DFT results

## Au4CuInSn6 in R3, #146, platinum dopant on a gold site (site 1 of 4), on 1 of 8 sublattice sites
DFT-PBEsol results
density of states within about 0.4 eV of the Fermi level: 0.377 states/eV per atom

## Bi4SbY5 in I4/m, #87, (110) surface plane, 13.9 Å slab
DFT-r2SCAN results
density of states within about 0.2 eV of the Fermi level: 0.078 states/eV per atom

## SiSbSe3, sheet
DFT-HSE06 results
electron affinity: 4.09 eV

## I3NbTe in P2/c, #13, two-dimensional crystal, thickness 1 layer
r2SCAN+D3(BJ) results
cleavage energy: 0.25 J/m²

## CuLaPdSn2 in P4/nmm, #129
DFT-r2SCAN results
formation energy: -0.69 eV per atom

## Ag5BiSc6 in Immm, #71, neutral scandium-site vacancy (next to 7 Ag, 1 Bi and 6 Sc), 24-site supercell
DFT-HSE06 results
density of states within about 0.4 eV of the Fermi level: 0.589 states/eV per atom

## SiTe4Tl2Zn in I-42m, #121, (100) surface plane, 4.2 Å slab
PET-OMat-S (machine-learned potential) results
surface energy: 0.15 J/m²

## Al6CuIr in P4/mmm, #123, neutral iridium-site vacancy, 32-site supercell
DFT-r2SCAN results
mean outward shift of the defect site's first shell of neighbours: 0.011 Å
largest shift of a host atom: 0.303 Å

## MgAgSn in F-43m, (110) surface, 4.6 Å film
DFT-PBEsol results
remark: doubtful
work function: 4.21 eV

## CaWO4 in I41/amd, (100) surface, 7.4 Å film
TASK results
ionization energy: 7.88 eV

## lautite (AsCuS), (110) surface plane, 7.1 Å slab
DFT-r2SCAN results
theoretical band gap: 0.00 eV

## Hf4Nb2Al3C3 in C2/c, neutral C vacancy (site 2 of 2), 24-atom cell
OFR2 results
density of states within about 0.4 eV of the Fermi level: 0.500 states/eV per atom